First-principles data

GaN, nitrogen–gallium divacancy, charge state 0 / r²SCAN (remark: such values missed their lab check) / initial-state N 1s BE shift vs. the perfect crystal (avg. of 2 atoms, 2.5 Å from defect center) -1.50 eV / initial-state N 1s core-level binding energy shift relative to the pristine crystal for an atom 2.6 Å from the defect center -1.55 eV / initial-state N 1s core-level binding energy shift relative to the pristine crystal for an atom 4.0 Å from the defect center 0.62 eV
wurtzite AlN (space group P63mc), Cl on N's site, charge 0 / r²SCAN (remark: such values missed their lab check) / initial-state N 1s BE shift vs. the perfect crystal (avg. of 3 atoms, 2.7 Å from defect center) -0.17 eV / initial-state N 1s BE shift vs. the perfect crystal (avg. of 5 atoms, 3.1 Å from defect center) 0.14 eV / initial-state N 1s core-level binding energy shift relative to the pristine crystal for an atom 3.2 Å from the defect center 0.13 eV / initial-state N 1s BE shift vs. the perfect crystal (avg. of 3 atoms, 3.9 Å from defect center) -0.36 eV / initial-state N 1s core-level binding energy shift relative to the pristine crystal for an atom 4.2 Å from the defect center 0.97 eV
sinoite (Si<sub>2</sub>N<sub>2</sub>O), P on the Si site next to C on the N site, charge state 0 / r²SCAN (remark: such values missed their lab check) / initial-state N 1s core-level binding energy shift relative to the pristine crystal for an atom 3.1 Å from the defect center -0.17 eV / initial-state O 1s core-level binding energy shift relative to the pristine crystal for an atom 3.2 Å from the defect center -0.24 eV / initial-state Si 2p core-level binding energy shift relative to the pristine crystal for an atom 3.4 Å from the defect center 0.32 eV / initial-state N 1s BE shift vs. the perfect crystal (avg. of 2 atoms, 3.6 Å from defect center) -0.20 eV / Si 2p binding energy shift from the defect-free crystal in the initial-state approximation, for one atom 3.6 Å from the defect centre (lower value of 2 site types at this distance) 0.18 eV / Si 2p BE(defective) − BE(pristine), initial state only, single atom, higher-valued of 2 kinds of site at 3.6 Å from the defect centre 0.24 eV
beta-Si<sub>3</sub>N<sub>4</sub> (space group P6<sub>3</sub>/m), C on the Si site next to C on the N site, charge state -1, at the N site coordinated by 3 Si at 1.73–1.74 Å / r²SCAN (remark: such values missed their lab check) / initial-state N 1s core-level binding energy shift relative to the pristine crystal for an atom 5.0 Å from the defect center -0.87 eV / initial-state N 1s core-level binding energy shift relative to the pristine crystal for an atom 5.1 Å from the defect center -0.74 eV